Simulation summary

- MnVN2 (space group R-3m): SevenNet-l3i5 (machine-learned potential) C44 105.1 GPa, Poisson's ratio (Voigt–Reuss–Hill average) 0.363, isotropic aggregate V_P 8.143 km s⁻¹, polycrystalline shear wave velocity 3.778 km s⁻¹, Debye temperature derived from elastic moduli 614.7 K
- Al2NP (space group C222), O substituting for P, under +0.8% of biaxial strain in the (110) plane (on the ordered crystal's own axes), 1 in 8: r2SCAN substitutional energy -3.4 eV
- Hf2SnSiO8 (space group Cmm2), neutral vacancy on the O sublattice (V_O) (site 4 of 4), 24-atom cell, chemical potentials of the pure elements: PBE energy of formation 3.8 eV
- Ta2Nb4C3 (space group Cm), Hf at the Ta position (Hf_Ta) (site 2 of 2), sublattice concentration 1/6: RPBE DOS within ~0.4 eV of E_F 0.452 states/eV per atom
- ZrSnS4 (space group P-3m1), vanadium at the Zr position, sublattice concentration 1/4: rVV10 substitutional energy 2.9 eV
- MnP-type WP (space group Pnma), (001) surface plane, film thickness 9.3 Å: r2SCAN average nearest-neighbor distance 2.446 Å, separation of the film's two opposite outermost atomic planes 8.411 Å, minimum distance between any two atoms 2.413 Å
- Be2MnCo (space group Fm-3m), (110) surface plane, film thickness 5.6 Å: PBEsol average nearest-neighbor distance 2.235 Å, separation of the film's two opposite outermost atomic planes 3.783 Å, minimum distance between any two atoms 2.207 Å
- Sn3GeSi2N8 (space group Pm): LDA (remark: doubtful: it includes the strain energy of another functional's geometry) enthalpy of formation -0.4 eV/atom
- MoN (space group P6_3/mmc), neutral vacancy on the Mo sublattice (V_Mo) (site 1 of 2), 32-atom supercell: PBEsol DOS within ~0.4 eV of E_F 0.397 states/eV per atom
- SiO2 (space group I4_1/amd), Ge at the Si position (Ge_Si), sublattice concentration 1/10: LDA (remark: doubtful: it includes the strain energy of another functional's geometry) substitutional energy 4.0 eV
- WVS4 (space group Pmmn): LDA DOS within ~0.4 eV of E_F 0.456 states/eV per atom
- Ti2CN (space group R-3m), neutral vacancy on the N sublattice (V_N), 28-atom cell, chemical potentials of the pure elements: LDA (remark: doubtful: it includes the strain energy of another functional's geometry) energy of formation 3.2 eV